Relaxed structures from a DFT study of interstitial O near the interface of amorphous Al2O3 on amorphous InGa3Zn2O8

They can include metastable forms and reference structures, such as a clean host or a free molecule. Learned potentials proposed many of the starting structures, and made any amorphous part.

A periodic cell (Al52Ga30In10O159Zn20, charge +2), relaxed in r2SCAN:
271
Lattice="11 0 0 0 11 0 0 0 25.3497" pbc="T T T"
O 7.856 9.39 0.192
Ga 8.316 3.944 0.262
O 0.28 9.93 0.283
In 2.5 3.916 0.424
Zn 7.501 0.32 0.637
O 5.572 7.201 0.605
Zn 3.585 0.705 0.687
Ga 5.526 5.251 0.929
Ga 9.576 9.118 0.912
Ga 3.457 7.366 0.952
O 3.674 5.487 1.122
O 8.945 5.518 1.084
O 5.808 3.216 1.181
In 10.993 6.228 1.234
O 1.533 7.755 1.157
O 8.966 2.869 1.622
O 2.988 2.316 1.678
Zn 10.912 2.906 1.702
O 3.28 10.131 1.731
O 0.355 1.028 1.763
Zn 1.436 9.699 1.909
O 8.987 10.571 2.124
O 6.273 0.371 2.16
O 0.782 4.5 2.308
O 9.872 7.82 2.307
Ga 6.035 2.112 2.599
Zn 8.303 6.421 2.731
O 3.96 7.837 2.73
O 6.015 5.542 2.75
O 7.256 8.03 3.022
Ga 10.291 0.399 3.149
Zn 8.671 3.683 3.306
Ga 5.636 7.313 3.315
Ga 3.865 9.913 3.444
In 7.303 10.038 3.444
Ga 2.814 2.033 3.462
O 0.378 9.858 3.621
O 4.645 2.576 3.84
O 0.943 6.759 3.833
Zn 4.776 4.612 3.862
O 7.255 2.451 3.957
Ga 10.69 8.098 3.957
Ga 1.263 4.86 4.06
O 2.854 0.37 4.151
Zn 2.796 7.164 4.228
O 10.005 1.881 4.274
O 8.715 5.275 4.285
O 5.437 9.803 4.387
O 1.742 2.992 4.569
O 3.116 5.254 4.643
O 2.98 8.915 4.99
O 8.642 10.691 4.956
O 5.221 7.243 5.145
Ga 8.332 1.541 5.221
Zn 1.621 10.314 5.156
Ga 5.522 2.507 5.522
O 5.916 4.319 5.584
O 10.022 8.02 5.637
Zn 10.691 3 5.838
O 0.539 4.778 5.818
Ga 4.629 8.85 5.939
O 6.679 1.224 6.16
In 7.821 5.047 6.205
Zn 4.809 5.886 6.383
O 8.769 2.915 6.489
In 2.458 3.89 6.488
Zn 10.782 6.401 6.632
O 4.072 2.459 6.698
In 9.141 9.57 6.717
O 0.715 10.247 6.814
O 4.557 10.438 6.971
O 7.107 9.189 7.289
Ga 6.329 10.834 7.327
O 0.94 2.545 7.423
O 9.199 5.793 7.5
O 1.322 7.113 7.596
Zn 1.47 0.712 7.729
O 3.655 5.097 7.723
O 6.308 6.04 7.653
O 4.188 8.051 7.748
O 8.904 0.289 8.04
Ga 0.933 8.801 8.022
Ga 4.45 1.908 8.401
In 8.021 2.203 8.459
O 10.13 8.919 8.552
Ga 3.858 9.774 8.624
O 6.1 1.105 8.722
Zn 2.894 6.666 8.731
O 3.135 0.714 8.799
In 6.135 7.839 8.796
Ga 5.423 4.829 8.896
O 7.096 3.981 9.036
Ga 0.337 2.766 9.195
Zn 8.749 5.108 9.22
O 2.124 9.439 9.275
O 9.619 3.234 9.55
O 4.477 3.279 9.622
O 0.271 0.89 9.663
O 1.555 4.01 9.822
O 5.32 9.631 9.787
Ga 9.62 10.927 9.762
Ga 9.454 7.93 9.947
O 4.811 6.283 9.951
O 7.724 7.394 10.018
Zn 2.062 0.174 10.378
O 8.191 0.972 10.528
O 9.94 6.229 10.454
Zn 6.248 0.21 10.57
O 2.015 6.874 10.615
Ga 3.06 3.388 10.771
O 9.778 9.485 11.021
In 0.643 5.373 11.206
O 2.354 1.821 11.423
In 9.07 2.559 11.665
Zn 7.908 6.273 11.703
Ga 4.507 6.291 11.775
O 2.737 9.915 11.909
O 3.56 4.645 12.03
Ga 2.137 8.084 11.961
O 10.929 3.518 12.101
O 8.152 4.409 12.141
O 5.303 0.782 12.18
O 6.136 6.792 12.44
Ga 0.944 1.831 12.603
O 1.504 10.472 12.61
O 10.276 1.062 12.799
Ga 9.852 9.084 12.844
O 3.574 7.441 12.938
O 8.517 7.799 13.007
O 0.558 8.193 12.987
Zn 4.444 10.302 13.218
O 0.684 5.625 13.314
Ga 6.142 1.816 13.412
O 7.995 2.069 13.637
Ga 6.779 8.09 13.603
O 1.893 0.241 13.699
O 5.943 3.619 13.689
Zn 4.059 4.1 13.77
Al 7.78 4.06 13.832
Al 0.127 4.096 13.929
O 6.357 9.893 13.864
O 1.38 2.842 14.013
Al 0.699 7.029 14.328
O 9.682 10.003 14.429
Ga 9.441 0.924 14.562
O 9.486 4.032 14.613
O 3.482 9.376 14.706
O 7.466 5.582 14.797
Al 3.797 7.577 14.907
O 4.187 5.715 15.023
O 5.473 1.293 15.13
O 5.773 7.568 15.141
O 2.12 6.877 15.296
O 10.337 7.239 15.379
Al 2.216 10.398 15.404
Al 6.414 10.785 15.417
O 3.3 3.442 15.514
Al 5.855 5.742 15.642
Al 8.776 6.44 15.724
Al 1.489 2.546 15.775
O 0.827 4.337 15.82
Al 2.549 5.152 15.824
O 8.035 0.315 15.913
O 10.546 1.916 15.85
Al 9.958 8.973 15.928
O 2.349 1.034 15.997
O 0.707 9.607 16.009
O 8.273 8.18 16.071
Al 4.787 2.668 16.155
Al 9.777 3.526 16.386
O 5.825 4.087 16.483
O 5.71 9.729 16.609
Al 6.635 8.166 16.745
O 8.112 2.827 16.963
O 8.99 5.151 16.951
O 4.011 7.683 17.034
O 6.69 6.335 17.205
O 2.871 10.181 17.341
Al 7.33 4.375 17.385
Al 8.007 1.16 17.485
O 2.617 5.267 17.577
Al 4.32 9.305 17.594
O 4.383 1.923 17.662
O 1.601 2.589 17.735
Al 1.121 9.598 17.749
Al 2.729 1.063 17.863
Al 2.842 6.918 18.119
O 10.241 9.119 18.089
O 10.387 3.475 18.176
Al 1.237 4.335 18.327
O 1.452 7.973 18.284
O 6.605 0.549 18.364
O 9.462 0.822 18.433
O 0.998 0.214 18.525
Al 0.002 1.81 18.495
O 0.186 5.749 18.548
O 6.889 8.486 18.496
Al 9.537 5.055 18.929
Al 7.304 6.777 18.953
Al 10.792 7.434 18.974
O 7.569 4.74 19.103
O 9.047 6.853 19.085
Al 5.217 1.505 19.205
Al 9.565 10.286 19.33
O 4.654 9.339 19.371
Al 6.484 9.962 19.539
O 3.417 0.88 19.606
O 3.528 6.768 19.73
O 1.932 4.261 20.054
O 6.019 6.385 20.114
O 0.559 1.906 20.203
O 6.067 2.801 20.172
O 8.102 10.21 20.239
Al 1.105 0.17 20.439
Al 6.211 4.614 20.531
Al 4.937 7.766 20.536
O 5.653 0.35 20.597
O 2.186 9.739 20.553
O 9.885 4.718 20.653
O 0.232 7.483 20.694
O 10.572 10.318 20.737
Al 3.864 10.474 20.693
Al 3.019 5.474 20.808
Al 1.376 3.029 21.227
O 6.31 8.793 21.189
O 4.438 4.548 21.344
Al 1.782 8.175 21.511
Al 6.672 1.67 21.555
Al 0.138 5.816 21.552
O 3.711 8.279 21.792
O 8.352 2.366 21.942
O 1.909 6.283 21.914
Al 7.682 9.647 21.879
O 7.266 4.869 22.014
Al 8.939 4.219 22.081
O 1.085 0.441 22.238
O 2.756 2.456 22.231
O 0.506 3.998 22.386
O 3.947 10.941 22.498
Al 10.7 10.232 22.57
O 7.057 0.13 22.734
Al 4.208 3.373 22.651
O 9.16 9.091 22.7
O 5.69 2.435 22.847
O 9.858 5.984 22.808
Al 2.535 0.85 23.047
O 0.89 8.869 23.014
O 5.079 6.428 23.245
Al 6.638 5.785 23.399
Al 4.271 7.929 23.419
Al 9.331 7.489 23.525
Al 5.424 10.84 23.511
Al 8.778 1.766 23.568
O 10.068 0.571 23.891
O 9.326 3.616 23.914
O 7.634 7.155 23.947
O 5.503 9.136 23.999
Al 0.098 4.01 24.066
O 4.097 3.497 24.413
O 2.962 8.053 24.584
O 2.148 0.586 24.703
Al 5.748 2.594 24.756
O 6.692 4.629 24.796
Al 1.128 8.434 24.764
O 5.179 0.856 24.926
O 7.573 1.957 24.863
O 0.964 5.217 24.979
O 10.338 7.742 24.964
Al 6.654 8.222 25.012
O 0.576 2.648 25.094
Al 0.455 0.787 25.257

A periodic cell (Al52Ga30In10O159Zn20, charge -1, net moment 1 μB), relaxed in r2SCAN:
271
Lattice="11 0 0 0 11 0 0 0 25.3497" pbc="T T T"
Ga 8.373 3.888 0.245
O 7.881 9.361 0.249
O 0.297 9.891 0.292
In 2.516 3.882 0.464
Zn 7.612 0.329 0.714
Zn 3.614 0.657 0.692
O 5.619 7.182 0.76
Ga 9.603 9.062 0.949
Ga 5.544 5.214 0.975
Ga 3.439 7.329 1.018
O 5.79 3.165 1.218
O 8.97 5.439 1.177
O 3.689 5.457 1.163
O 1.517 7.711 1.208
In 0.003 6.162 1.272
O 8.992 2.795 1.621
O 3.001 2.265 1.698
Zn 10.937 2.839 1.721
O 3.315 10.065 1.72
O 0.374 0.958 1.791
Zn 1.457 9.706 1.914
O 9.024 10.538 2.144
O 6.299 0.323 2.155
O 0.818 4.427 2.343
O 9.893 7.768 2.349
Ga 6.066 2.061 2.627
O 6.025 5.469 2.804
Zn 8.326 6.355 2.801
O 3.944 7.789 2.793
O 7.29 7.96 3.093
Ga 10.317 0.344 3.212
Zn 8.727 3.615 3.314
Ga 5.647 7.254 3.318
Ga 3.876 9.805 3.448
In 7.321 9.983 3.442
Ga 2.855 1.976 3.484
O 0.418 9.796 3.63
O 7.33 2.373 3.937
O 4.684 2.482 3.885
Zn 4.821 4.526 3.941
O 1 6.678 3.882
Ga 10.764 8.029 3.971
O 2.891 0.293 4.12
Ga 1.317 4.76 4.104
O 10.049 1.825 4.341
O 8.735 5.187 4.333
Zn 2.843 7.098 4.371
O 5.465 9.723 4.359
O 1.801 2.909 4.618
O 3.148 5.177 4.685
O 8.705 10.623 4.911
O 3.034 8.875 5.066
Ga 8.336 1.465 5.244
O 5.224 7.165 5.154
Zn 1.675 10.288 5.165
Ga 5.496 2.373 5.605
O 5.942 4.18 5.628
O 10.075 7.924 5.644
O 0.552 4.664 5.839
Zn 10.721 2.887 5.989
Ga 4.755 8.823 5.976
O 6.685 1.085 6.133
In 7.838 4.933 6.251
Zn 4.838 5.808 6.412
O 8.78 2.808 6.543
In 2.449 3.821 6.613
Zn 10.794 6.273 6.644
In 9.083 9.438 6.654
O 0.62 10.25 6.715
O 4.062 2.389 6.771
O 4.642 10.416 6.99
O 7.046 9.021 7.105
O 9.231 5.68 7.52
O 1.348 7.035 7.526
Ga 6.437 10.753 7.471
O 0.999 2.497 7.571
O 3.678 5.064 7.746
O 6.355 5.898 7.651
Zn 1.46 0.624 7.761
O 4.275 7.994 7.756
Ga 0.889 8.737 7.826
O 8.619 0.101 8.013
Ga 4.442 1.861 8.487
In 8.086 2.178 8.525
O 10.117 8.893 8.514
Ga 3.911 9.746 8.626
O 6.136 1.145 8.749
Zn 2.951 6.692 8.691
In 6.223 7.718 8.762
O 3.16 0.638 8.871
Ga 5.504 4.744 8.991
O 2.114 9.373 8.993
O 7.211 3.955 9.179
Zn 8.95 5.045 9.312
O 0.195 0.678 9.484
Ga 0.552 2.664 9.512
O 9.749 3.122 9.565
O 5.579 9.635 9.556
O 4.525 3.233 9.707
Ga 9.573 10.786 9.666
O 1.766 4.043 9.841
O 4.921 6.243 9.941
O 7.865 7.225 9.949
Ga 9.581 7.841 9.959
O 10.297 6.22 10.301
Zn 1.861 10.949 10.32
Zn 6.417 0.107 10.536
O 8.263 0.93 10.496
O 2.37 7.039 10.722
Ga 3.185 3.244 11.009
O 9.78 9.427 11.006
O 1.842 1.831 11.126
In 0.985 5.441 11.209
O 3.051 9.94 11.409
In 9.047 2.602 11.65
Zn 7.693 6.312 11.707
Ga 4.247 6.473 11.687
O 10.899 3.601 11.971
O 3.317 4.834 12.042
Ga 2.232 8.445 11.997
O 8.161 4.512 12.124
O 5.649 0.483 12.278
O 5.956 7.005 12.31
O 4.083 2.319 12.536
Zn 3.651 0.355 12.581
O 10.179 1.137 12.841
Ga 0.954 1.62 12.762
Ga 9.795 9.108 12.862
O 8.44 7.839 12.955
O 0.617 8.389 13.019
O 3.465 7.566 13.067
Ga 5.921 2.079 13.313
O 0.616 5.692 13.305
O 1.878 0.167 13.479
O 7.866 2.194 13.539
Ga 6.673 8.225 13.498
Al 0.005 4.106 13.668
Zn 3.964 4.088 13.706
O 5.949 3.886 13.765
Al 7.783 4.132 13.818
O 6.625 10.04 13.775
O 1.248 2.9 14.038
Al 0.696 7.106 14.291
O 9.678 10.062 14.433
Ga 9.383 1 14.574
O 9.507 4.039 14.588
O 7.512 5.675 14.776
Al 3.717 7.542 14.871
O 4.157 5.735 15.032
O 5.457 1.442 15.077
O 5.746 7.64 15.066
O 3.332 9.384 15.082
Al 1.961 10.547 15.107
O 2.057 6.855 15.324
O 10.315 7.337 15.329
Al 6.447 10.959 15.264
O 3.242 3.468 15.541
Al 5.861 5.77 15.55
Al 8.753 6.555 15.743
Al 1.459 2.563 15.82
O 8.038 0.454 15.886
O 10.527 1.937 15.887
Al 2.544 5.177 15.888
Al 9.942 9.048 15.941
O 2.288 0.999 16.039
O 0.668 9.717 16.04
O 0.835 4.32 16.124
O 8.26 8.278 16.094
Al 4.771 2.753 16.16
Al 9.86 3.618 16.388
O 5.744 9.875 16.45
O 5.821 4.16 16.498
Al 6.57 8.259 16.7
Al 4.072 9.462 16.701
O 9.026 5.231 16.928
O 8.137 2.924 16.958
O 4.082 7.743 16.989
O 6.713 6.412 17.145
Al 7.349 4.473 17.355
Al 8.03 1.264 17.472
O 2.683 5.367 17.633
O 4.37 1.984 17.663
O 2.941 10.258 17.674
O 1.601 2.57 17.813
Al 1.183 9.674 17.767
Al 2.742 1.08 17.924
Al 2.938 7.044 18.145
O 10.248 9.159 18.112
O 10.362 3.503 18.226
Al 1.23 4.39 18.23
O 1.468 8.012 18.235
O 6.602 0.655 18.321
O 6.876 8.59 18.431
O 9.419 0.855 18.494
O 0.946 0.237 18.614
Al 10.991 1.849 18.566
O 0.179 5.786 18.577
Al 7.305 6.889 18.901
Al 9.529 5.104 18.952
Al 10.817 7.485 18.952
O 7.575 4.831 19.078
O 9.051 6.92 19.084
Al 5.21 1.606 19.212
Al 6.452 10.112 19.372
Al 9.53 10.285 19.354
O 3.477 0.986 19.684
O 4.81 9.399 19.688
O 3.534 6.861 19.781
O 1.933 4.287 20.036
O 6.044 2.962 20.126
O 6.037 6.491 20.087
O 8.029 10.076 20.227
O 0.532 1.92 20.285
Al 1.053 0.176 20.499
Al 6.23 4.751 20.52
O 5.811 0.517 20.625
O 2.184 9.773 20.609
O 9.854 4.744 20.677
O 0.261 7.537 20.676
Al 4.981 7.869 20.659
Al 3.853 10.52 20.685
Al 3.004 5.519 20.782
O 10.502 10.355 20.797
Al 1.386 3.08 21.229
O 4.435 4.639 21.381
Al 6.648 1.876 21.479
Al 0.116 5.862 21.524
Al 1.813 8.17 21.539
O 6.319 8.592 21.666
O 1.874 6.266 21.915
O 3.669 8.211 21.913
Al 7.69 9.575 21.9
O 8.332 2.363 21.984
O 7.268 4.905 22.038
Al 8.965 4.247 22.159
O 1.093 0.409 22.3
O 2.759 2.482 22.257
O 0.478 3.995 22.402
O 4.003 10.957 22.491
Al 10.709 10.184 22.613
Al 4.201 3.436 22.672
O 9.178 9.061 22.734
O 5.702 2.505 22.848
O 9.858 6.056 22.771
O 7.192 0.097 22.871
Al 2.567 0.853 23.058
O 0.9 8.831 23.053
Al 8.519 1.355 23.462
Al 6.654 5.77 23.468
O 5.077 6.383 23.467
Al 4.293 7.909 23.504
Al 5.463 10.798 23.535
Al 9.32 7.483 23.571
O 10.021 0.476 23.898
O 9.324 3.791 23.957
Al 0.093 3.964 24.085
O 7.654 7.112 24.073
O 5.451 9.146 24.185
O 4.095 3.498 24.439
O 2.163 0.57 24.716
O 2.96 8.008 24.655
Al 5.755 2.604 24.774
O 6.699 4.576 24.848
Al 1.136 8.383 24.797
O 5.167 0.877 24.893
O 7.59 1.923 24.872
O 0.98 5.157 25.016
O 10.346 7.696 25.008
O 0.549 2.59 25.107
Al 6.653 8.198 25.101
Al 0.452 0.746 25.255

A periodic cell (Al52Ga30In10O159Zn20), relaxed in r2SCAN:
271
Lattice="11 0 0 0 11 0 0 0 25.3497" pbc="T T T"
Ga 8.379 3.888 0.237
O 7.885 9.364 0.25
O 0.303 9.898 0.297
In 2.525 3.888 0.441
Zn 7.6 0.331 0.713
Zn 3.619 0.665 0.692
O 5.628 7.175 0.752
Ga 9.607 9.073 0.948
Ga 5.55 5.21 0.974
Ga 3.438 7.325 1.024
O 5.793 3.172 1.217
O 8.966 5.447 1.163
O 3.693 5.455 1.168
O 1.521 7.715 1.212
In 10.996 6.172 1.254
O 8.996 2.801 1.618
O 3.002 2.279 1.687
Zn 10.941 2.86 1.707
O 3.314 10.083 1.732
O 0.381 0.978 1.784
Zn 1.461 9.705 1.918
O 9.021 10.546 2.143
O 6.293 0.332 2.16
O 0.803 4.455 2.338
O 9.891 7.776 2.349
Ga 6.05 2.068 2.629
O 6.022 5.474 2.808
Zn 8.326 6.364 2.787
O 3.949 7.799 2.792
O 7.287 7.967 3.096
Ga 10.315 0.364 3.19
Zn 8.71 3.62 3.304
Ga 5.647 7.258 3.315
In 7.318 9.991 3.438
Ga 2.834 1.994 3.469
Ga 3.878 9.837 3.456
O 0.408 9.814 3.627
O 7.302 2.392 3.948
O 4.664 2.501 3.884
Zn 4.804 4.538 3.931
O 1.001 6.71 3.891
Ga 10.752 8.049 3.972
O 2.884 0.322 4.129
Ga 1.299 4.803 4.091
O 10.021 1.836 4.319
O 8.728 5.194 4.322
Zn 2.842 7.127 4.366
O 5.464 9.754 4.371
O 1.778 2.942 4.593
O 3.143 5.199 4.71
O 8.673 10.641 4.925
O 3.032 8.901 5.064
Ga 8.312 1.479 5.246
O 5.219 7.189 5.155
Zn 1.662 10.303 5.154
Ga 5.473 2.392 5.602
O 5.907 4.204 5.636
O 10.074 7.956 5.653
O 0.535 4.697 5.828
Zn 10.701 2.916 5.897
Ga 4.753 8.849 5.975
O 6.669 1.129 6.172
In 7.812 4.941 6.225
Zn 4.807 5.84 6.405
O 8.765 2.836 6.528
In 2.443 3.853 6.568
Zn 10.762 6.291 6.645
In 9.057 9.459 6.657
O 0.623 10.283 6.72
O 4.032 2.41 6.771
O 4.624 10.436 6.997
O 7.025 9.045 7.121
O 0.951 2.51 7.481
O 9.185 5.708 7.508
O 1.323 7.052 7.524
Ga 6.415 10.773 7.487
O 6.321 5.934 7.643
Zn 1.488 0.658 7.725
O 3.66 5.081 7.76
O 4.257 8.01 7.753
Ga 0.87 8.759 7.811
O 8.612 0.136 8.009
Ga 4.414 1.873 8.485
In 8.018 2.205 8.498
O 10.107 8.936 8.519
Ga 3.896 9.755 8.626
Zn 2.921 6.736 8.699
O 6.1 1.155 8.772
In 6.21 7.744 8.774
O 3.126 0.65 8.856
Ga 5.42 4.768 8.966
O 2.099 9.371 8.997
O 7.125 3.983 9.141
Ga 0.398 2.725 9.312
Zn 8.835 5.124 9.314
O 0.174 0.783 9.52
O 9.642 3.189 9.54
O 5.551 9.649 9.573
O 4.473 3.239 9.716
Ga 9.556 10.817 9.662
O 1.672 3.933 9.858
O 4.883 6.269 9.941
O 7.883 7.224 9.918
Ga 9.601 7.868 9.97
O 10.299 6.229 10.273
Zn 1.813 10.942 10.291
O 8.238 0.933 10.495
Zn 6.349 0.151 10.587
O 2.315 7.018 10.719
Ga 3.123 3.225 10.988
O 9.825 9.459 11.01
In 0.94 5.409 11.219
O 2.075 1.675 11.309
O 2.969 9.92 11.42
In 9.023 2.586 11.643
Zn 7.712 6.363 11.714
Ga 4.232 6.477 11.687
O 10.94 3.473 11.989
O 3.231 4.836 12.006
Ga 2.18 8.414 12.016
O 8.27 4.595 12.092
O 5.477 0.559 12.248
O 5.95 6.989 12.314
Zn 3.542 0.443 12.509
O 4.097 2.472 12.648
Ga 0.922 1.621 12.775
O 8.422 7.883 12.91
Ga 9.8 9.108 12.872
O 10.131 1.143 12.954
O 0.58 8.327 13.042
O 3.445 7.546 13.054
Ga 5.859 2.166 13.301
O 7.692 2.336 13.322
O 0.548 5.642 13.322
O 1.844 0.144 13.507
Ga 6.665 8.237 13.502
Al 10.997 4.037 13.689
Zn 3.79 4.096 13.713
O 6.655 10.045 13.743
O 5.915 4.124 13.839
Al 7.846 4.156 13.762
O 1.271 2.872 14.079
Al 0.63 7.052 14.334
O 9.754 10 14.484
O 9.507 3.858 14.591
Ga 9.582 0.876 14.728
O 7.633 5.668 14.756
Al 3.702 7.512 14.863
O 4.07 5.692 14.956
O 5.747 7.519 15.022
O 5.51 1.497 15.074
Al 5.856 5.52 15.129
O 3.34 9.345 15.081
Al 1.987 10.517 15.125
Al 6.48 10.973 15.222
O 2.027 6.849 15.337
O 10.287 7.285 15.421
O 3.246 3.452 15.582
O 8.073 0.504 15.847
Al 1.51 2.539 15.864
Al 2.512 5.173 15.913
Al 8.669 6.578 15.907
O 10.613 1.879 16.008
Al 9.971 8.996 16.006
O 2.342 0.969 16.052
O 0.841 4.295 16.145
O 8.247 8.349 16.087
O 0.703 9.695 16.071
Al 4.799 2.767 16.186
Al 9.874 3.585 16.418
O 5.768 9.848 16.38
O 5.825 4.206 16.471
Al 6.546 8.196 16.674
Al 4.105 9.445 16.681
O 8.135 2.929 16.985
O 9.101 5.183 16.957
O 4.134 7.721 16.985
O 6.955 6.423 17.144
Al 7.355 4.52 17.336
Al 8.036 1.266 17.474
O 2.696 5.355 17.647
O 4.404 1.985 17.677
O 2.992 10.231 17.69
O 1.647 2.547 17.828
Al 1.235 9.649 17.784
Al 2.785 1.058 17.935
Al 2.987 7.027 18.148
O 10.271 9.124 18.112
O 6.612 0.629 18.304
O 10.398 3.471 18.252
Al 1.256 4.355 18.258
O 1.507 7.986 18.254
O 6.861 8.584 18.413
O 9.429 0.818 18.485
Al 0.014 1.81 18.545
O 0.977 0.21 18.616
O 0.211 5.755 18.623
Al 7.351 6.906 18.903
Al 9.543 5.067 18.954
Al 10.852 7.46 18.954
O 7.598 4.808 19.085
O 9.095 6.909 19.098
Al 5.238 1.594 19.219
Al 6.467 10.098 19.354
Al 9.541 10.253 19.35
O 3.51 0.967 19.689
O 4.838 9.38 19.719
O 3.575 6.84 19.785
O 1.964 4.26 20.044
O 6.062 2.949 20.133
O 6.075 6.489 20.082
O 8.039 10.03 20.224
O 0.55 1.898 20.276
Al 1.065 0.158 20.499
Al 6.269 4.742 20.503
O 5.846 0.502 20.623
O 2.203 9.759 20.614
O 9.859 4.726 20.689
O 0.279 7.521 20.688
Al 5 7.842 20.666
Al 3.872 10.507 20.694
Al 3.032 5.498 20.776
O 10.516 10.329 20.793
Al 1.404 3.053 21.229
O 4.461 4.632 21.385
Al 6.665 1.865 21.481
Al 0.128 5.827 21.536
Al 1.834 8.168 21.554
O 6.338 8.563 21.695
O 1.891 6.264 21.892
O 3.685 8.195 21.921
Al 7.705 9.568 21.909
O 8.347 2.351 21.985
O 7.279 4.896 22.039
Al 8.96 4.216 22.157
O 1.105 0.397 22.298
O 2.778 2.463 22.254
O 0.512 3.996 22.396
O 4.02 10.944 22.496
Al 10.72 10.178 22.615
Al 4.22 3.42 22.663
O 9.194 9.055 22.738
O 5.716 2.485 22.85
O 9.885 6.048 22.785
O 7.208 0.088 22.876
Al 2.58 0.841 23.057
O 0.914 8.826 23.056
Al 8.533 1.351 23.468
Al 6.669 5.766 23.465
O 5.091 6.387 23.466
Al 4.305 7.913 23.516
Al 5.478 10.803 23.543
Al 9.335 7.476 23.574
O 10.036 0.474 23.897
O 9.336 3.779 23.95
Al 0.103 3.972 24.076
O 7.668 7.108 24.072
O 5.468 9.146 24.185
O 4.109 3.501 24.43
O 2.172 0.566 24.715
O 2.97 8.01 24.662
Al 5.766 2.606 24.773
O 6.705 4.57 24.841
Al 1.145 8.389 24.803
O 5.179 0.878 24.903
O 7.598 1.923 24.872
O 0.989 5.168 25.005
O 10.355 7.704 25.012
O 0.565 2.6 25.098
Al 6.668 8.193 25.101
Al 0.462 0.753 25.252
